* ordered WS0.5Se1.5, sheet: SCAN electron work function 5.27 eV
* Li2Mn3GaO8 in R-3m, at 16 GPa: HSE06 hybrid DFT calculated E_gap 0.00 eV
* ordered Mg0.5Zn0.5O in #156, -3.6% equibiaxial strain in (0001): AM05 hole conductivity effective mass (directional harmonic mean) 0.848 m_e, E(ε) − E(0) 25.34 meV/atom, average of the two in-plane principal stresses (tension taken as positive) -9.465 GPa
* Mn3Ni in #221: SCAN (remark: doubtful) calculated E_gap 0.00 eV
* Ba2TiSnO6 in P4mm, +3% uniaxial strain along [110]: DFT (PBEsol) lattice constant a 5.783 Å, c lattice constant 4.099 Å, density 6.512 g/cm3, nearest-neighbor distance averaged over all atoms 2.138 Å, minimum distance from O to its nearest neighbors 1.818 Å, maximum first-shell O–neighbour separation r_max 2.136 Å
* Nb3TiO8 in Cmmm, -4.5% uniaxial strain along [010], other dimensions held: DFT (PBE) nearest-neighbor distance averaged over all atoms 1.972 Å, minimum distance from Ti to its nearest neighbors 1.884 Å, maximum first-shell Ti–neighbour separation r_max 2.038 Å
* Ba4Y2ScInSe10 in Cm: r2SCAN meta-GGA calculated minimum vertical band gap 1.893 eV
* ordered InAs0.5Sb0.5 in #156: DFT (PBE) density 5.358 g/cm3, nearest-neighbor distance averaged over all atoms 2.734 Å, lattice constant a 4.525 Å, c lattice constant 7.450 Å, average distance from the In site to its 4 nearest neighbors 2.780 Å
* TaCuS2 in #186, +3% equibiaxial strain in (0001): DFT-LDA (remark: doubtful) D(E) averaged from about 0.2 eV below to about 0.2 eV above E_F 0.046 states/eV per atom
* SiPSe3 in #12: rev-vdW-DF2 (remark: doubtful) D(E) averaged from about 0.2 eV below to about 0.2 eV above E_F 0.188 states/eV per atom
* YScO3 in #156: DFT (PBE) electron effective mass 0.99 m_e
* Ti3Co3Cu2Al4 in C222: DFT (PBEsol) atomic volume 13.2 Å³ per atom